{"formula": "MoO₆Pb₃", "sg": "C2/m", "case": "-1% biaxial strain in the (001) plane", "xc": "HSE12s", "calculated band gap [eV]": 2.09}
{"formula": "GaMnRhRu", "sg": "R3m", "xc": "r2SCAN", "volume [Å³/atom]": 13.5}
{"formula": "C₄H₆Cl₁₀Ge₄", "sg": "P1̄", "case": "-1% uniaxial strain along [010]", "xc": "r²SCAN+D3(BJ)-ATM", "energy relative to the unstrained cell [meV/atom]": 0.031, "uniaxial stress, positive in tension [GPa]": -0.072}
{"formula": "Ga₄InP₄Sb", "sg": "Imm2", "case": "-1% biaxial strain in the (001) plane", "xc": "r2SCAN", "volume [Å³/atom]": 22.5}
{"formula": "CaPbSr", "sg": "Pnma", "case": "+2.4% shear strain between [010] and [001]", "xc": "r2SCAN", "mean distance to the nearest neighbour [Å]": 3.298, "shortest distance from Sr to its first shell of neighbours [Å]": 3.487, "longest distance from Sr to its first shell of neighbours [Å]": 4.006}
{"formula": "CoCu₂Se₄Ti", "sg": "I4̄2m", "xc": "r2SCAN", "largest spin moment on one atom [μB]": 2.352}
{"formula": "Ge2CdBi2", "sg": "I4/mmm", "xc": "PBEsol", "density of states within about 0.2 eV of the Fermi level [states/eV per atom]": 0.440}
{"formula": "Co₂FeMnNi₈", "sg": "P3̄1m", "xc": "HISS", "calculated band gap [eV]": 0.00}